β-Si3N4(10-10) with NH2 and NH coverages of 4.5 and 4.5 nm⁻², band of the antisymmetric N-H stretch of weakly hydrogen-bonded NH2 bonded to Si (one mode per cell) at the reacting site after the step N-H* + HfCl4 → N-HfCl3* + HCl, supercell cross-section 1.3 nm² by r²SCAN+rVV10 (remark: such values missed their lab check in r2SCAN+rVV10; the product may have lower forms; rough for a hydrogen-bonded group) -> anharmonic wavenumber estimated from a Morse potential 3346 1/cm
H transfer to the surface (SiH3Cl* → SiH2Cl* + H*) on the Si-terminated (112) slab of tetragonal WSi2 with a preadsorbed W layer of 18.5 atoms nm⁻², cell cross-section 1.24 nm^2 by rev-vdW-DF2 (remark: this method missed its lab check on clean surfaces' barriers; the surface itself rearranges; the layer rearranges into a higher form than its reference, and a lower one may exist; the layer is metastable; only an estimate, as no saddle converged; a reactant or product has no intact minimum) -> transition-state energy referenced to the vapour-phase reactant -2.59 eV
clean Ge(111)-2×2 with adatoms, reaction H2Se(g) → SeH* + H* (dissociative adsorption; SeH goes to the Ge adatom and H to the Ge rest atom) at an adatom and the nearest rest atom (bare Ge and bare Ge), 1.66 nm² cell by r²SCAN+rVV10 (remark: not checked against measurements) -> adsorption energy before reaction, E(adsorbed) − E(separated) -0.35 eV, reaction energy with the separated reactants as the zero of energy, to the product -1.37 eV
low-cristobalite SiO2(101) carrying 4.9 single (Q³) SiOH groups per 100 Å², reaction O-GaMe2* + glycol → O-GaMe(OCH2CH2OH)* + CH4 (co-reactant's ligand exchange; following O-H* + GaMe3 → O-GaMe2* + CH4; the grafted Ga is bonded to one O and one OH of the surface), slab area 1.63 nm² per cell by HSE06-D3(BJ)//r²SCAN+rVV10 with a CCSD(T) cluster correction (remark: r2SCAN+rVV10 missed its lab check on barriers) -> energy barrier relative to the adsorbed reactants 1.55 eV, transition state energy E_TS referenced to the non-interacting reactants 0.32 eV, back-reaction barrier from the surface-bound products 1.37 eV
cubic BN, vanadium atom occupying a boron lattice site, total magnetic moment 0 μB for q = +2 and 1 μB for q = +1 by HISS (remark: such values missed their lab check) -> spectral width of the emission at T = 0 K (e⁻ capture, initial q = +2) 0.66 eV
Cl on O's site in amorphous In-Ga oxide (In:Ga = 3:1), at an O site originally bonded to Ga at 1.81 Å, Ga at 1.99 Å, In at 2.10 Å by DFT (r2SCAN) (remark: a learned potential made the glass; not checked against measurements; one site in one model) -> Fermi level, counted upwards from the conduction band minimum, at which the ion takes two electrons and parts into a neutral O vacancy and a distant ion (charge +1) 0.65 eV
amorphous In-Zn mixed oxide with a molar In-to-Zn ratio of 1:3, O atom (bonded to 1 In and 3 Zn; 3.41 Å from the defect) at interstitial H (charge -1; as H on metal; nearest metals Zn at 1.6 Å, Zn at 1.9 Å, In at 2.2 Å, Zn at 3.0 Å and Zn at 3.1 Å) by DFT (r2SCAN) (remark: such values missed their lab check; a learned potential made the glass; usually not the lowest form at this charge; the sign means little, as η is near 1) -> C_Q(¹⁷O) 1.75 MHz, asymmetry parameter η of the electric field gradient tensor 0.96
monoclinic Ga2O3, v_Ga–Zr_Ga center, 4-fold O-coordinated Ga site (mean distance 1.84 Å) and 4-fold O-coordinated Ga site (mean distance 1.84 Å), total magnetic moment 2 μB for q = +2 and 1 μB for q = +1 by HISS (remark: the same atoms are lower as another defect; one charge is never the lowest (negative U); the pair isn't bound at some charges; the carrier changes its orbital on the way; one vibration describes it poorly; the host also self-traps holes; from an extrapolated curve; such barriers missed their lab check, and real ones can be far lower) -> hole capture barrier E_b (classical, CCD, initial charge state q = +1) 0.01 eV